We ran DFT (PBEsol) on SrTiO3 perovskite ((001) film coherently strained to CaRuO3, space group I4cm, pseudocubic axes with a ≤ b) (remark: not checked against measurements; omits the quantum motion that keeps real SrTiO3 non-polar) and found that its mean Ti polar displacement along the a axis is 0.000 Å, its mean polar off-centring of titanium along the b axis is 0.000 Å and its average polar shift of Ti in the c direction is 0.118 Å.

We ran DFT-LDA on Y/Sb co-substituted anatase TiO2 with 1 Y and 1 Sb on the Ti sublattice per 8 f.u. (most stable of the configurations considered, cell and ions relaxed without stress, Cm (No. 8), a ≤ b along the ideal anatase axes) (remark: not checked against measurements; functionals disagree on whether it's polar; includes local shifts around the defects) and found that its mean Ti polar displacement along the a axis is 0.012 Å, its mean polar off-centring of titanium along the b axis is 0.000 Å and its average polar shift of Ti in the c direction is 0.066 Å.

When the 4-formula-unit SrTiO3 perovskite supercell with 3 Ba substituted for Sr (lowest arrangement found, (111) film at +2% biaxial strain, space group Pm, pseudocubic axes a ≤ b ≤ c) is calculated with DFT-LDA (remark: not checked against measurements; for one orientation of the dopants; omits the quantum motion that keeps real SrTiO3 non-polar; includes local shifts around the defects), the mean Ti polar displacement along the a axis is 0.105 Å, the mean polar off-centring of titanium along the b axis is 0.098 Å and the average polar shift of Ti in the c direction is 0.098 Å.

We ran DFT-LDA on a rutile TiO2 supercell (8 formula units) containing 1 oxygen vacancy and 2 Al substituting for Ti (lowest-energy configuration found, (101) film strained 50% of the way to the RuO2 lattice, space group P1, ideal rutile axes) (remark: not checked against measurements; undoped rutile TiO2 comes out much too soft; includes local shifts around the defects) and found that its mean Ti polar displacement along the a axis is 0.032 Å, its mean polar off-centring of titanium along the b axis is 0.030 Å, its average polar shift of Ti in the c direction is 0.041 Å and its ionic polarization P_ion (nominal charges) is 11.1 μC cm⁻².